Calculated properties

crystal  system  method  remark  Bader charge of the reacting Al atom at the transition state [e]  Bader charge of the reacting H atom at the transition state [e]
OH-terminated amorphous Al2O3 (7.2 OH nm⁻²)  reaction C4H10O3P* + H* → BuPO3H2 at a full inhibitor layer of butylphosphonic acid (bound by BuPO3H2 + OH* → PC4H10O3* + H2O; 5.4 per nm²), 1.11 nm² surface unit cell  r2SCAN+rVV10  one patch of a glass that a learned potential made; the slab has a lower form  2.62  0.65